r2SCAN+rVV10 predicts that one CH4 molecule in low-density non-crystalline SiO2 (one amorphous cell, at its Si9O9 ring bottleneck, nearest atom 2.6 Å from the center in the gas-free matrix, minimum penetrant–matrix distance H–O 2.38 Å) (remark: the glass is a bond-switching model) has a hop distance over the barrier of 4.8 Å, a largest shift in position of a glass atom from before to after the hop of 0.0 Å, a migration energy E_m for that individual jump from its shallower side, computed with coarser settings of 0.47 eV and a hopping barrier for that one jump from its deeper minimum, using coarser settings of 0.48 eV.
r2SCAN+rVV10 predicts that one HF molecule in porous organosilicate glass (SiCOH) with a CH3:Si ratio of 2:3 (Si27C18O45H54 model) (at the limiting aperture of a single model cell, centered 2.18 Å from the closest atom of the undeformed glass, with a nearest contact of 2.25 Å from diffusant H to network H) (remark: the glass is a bond-switching model; a lower path may be missing) has a hop distance over the barrier of 2.4 Å, a largest shift in position of a glass atom from before to after the hop of 0.6 Å, a migration energy E_m for that individual jump from its shallower side, computed with coarser settings of 0.19 eV and a hopping barrier for that one jump from its deeper minimum, using coarser settings of 0.25 eV.
r2SCAN+rVV10 predicts that one triplet O2 molecule in a-C:H with a hydrogen content of 36 at.% (simulation cell C96H54) (bottleneck of one simulation box, all-C ring of size 26, nearest atom of the unperturbed glass 1.43 Å from the center, minimum guest–host separation r(O···H) = 1.70 Å) (remark: the glass is a bond-switching model; the search can miss sites where the gas takes an electron or reacts) has a hop distance over the barrier of 6.9 Å, a largest shift in position of a glass atom from before to after the hop of 0.1 Å, a migration energy E_m for that individual jump from its shallower side, computed with coarser settings of 1.65 eV and a hopping barrier for that one jump from its deeper minimum, using coarser settings of 1.95 eV.
r2SCAN+rVV10 gives one CO2 molecule in amorphous SiOCN with 11% H (modelled as Si40O40N18C10H14) (at one cell's bottleneck, in a ring of 8 Si, 2 C, 1 N and 5 O atoms, centred 1.86 Å from the nearest atom of the undisturbed glass, closest contact C to H 2.35 Å) (remark: the glass is a bond-switching model; for the intact gas, which may also react with the glass) a hop distance over the barrier of 4.4 Å, a largest shift in position of a glass atom from before to after the hop of 0.9 Å, a migration energy E_m for that individual jump from its shallower side, computed with coarser settings of 0.21 eV and a hopping barrier for that one jump from its deeper minimum, using coarser settings of 1.21 eV.
r2SCAN+rVV10 predicts that one Ne atom in Nb2O5 in non-crystalline form (one amorphous cell, at its Nb6O6 ring bottleneck, nearest atom 2.04 Å from the center in the gas-free matrix, minimum penetrant–matrix distance Ne–O 2.56 Å) (remark: a learned potential made the glass; bonds of the glass change) has a hop distance over the barrier of 6.7 Å, a largest shift in position of a glass atom from before to after the hop of 0.1 Å, a migration energy E_m for that individual jump from its shallower side, computed with coarser settings of 0.30 eV and a hopping barrier for that one jump from its deeper minimum, using coarser settings of 0.33 eV.
r2SCAN+rVV10 predicts that one Xe atom in hydrogenated amorphous silicon carbide (SiC:H) with 42% H (modelled as Si40C44H60) (at one cell's bottleneck, in a ring of 14 Si and 11 C atoms, centred 1.14 Å from the nearest atom of the undisturbed glass, closest contact Xe to H 2.35 Å) (remark: the glass is a bond-switching model) has a hop distance over the barrier of 6.3 Å, a largest shift in position of a glass atom from before to after the hop of 1.5 Å, a migration energy E_m for that individual jump from its shallower side, computed with coarser settings of 3.07 eV and a hopping barrier for that one jump from its deeper minimum, using coarser settings of 3.29 eV.
r2SCAN+rVV10 predicts that one Ne atom in hydrogenated amorphous silicon, with 10% H (modelled as H12Si108) (at one cell's bottleneck, in a ring of 16 Si atoms, centred 1.38 Å from the nearest atom of the undisturbed glass, closest contact Ne to H 2.00 Å) (remark: a learned potential made the glass) has a hop distance over the barrier of 5.7 Å, a largest shift in position of a glass atom from before to after the hop of 0.1 Å, a migration energy E_m for that individual jump from its shallower side, computed with coarser settings of 0.92 eV and a hopping barrier for that one jump from its deeper minimum, using coarser settings of 0.98 eV.
r2SCAN+rVV10 predicts that one Ne atom in amorphous Si3N4 (at one cell's bottleneck, in a ring of 5 Si and 5 N atoms, centred 2.01 Å from the nearest atom of the undisturbed glass, closest contact Ne to N 2.23 Å) (remark: a learned potential made the glass) has a hop distance over the barrier of 3.7 Å, a largest shift in position of a glass atom from before to after the hop of 0.2 Å, a migration energy E_m for that individual jump from its shallower side, computed with coarser settings of 0.83 eV and a hopping barrier for that one jump from its deeper minimum, using coarser settings of 2.26 eV.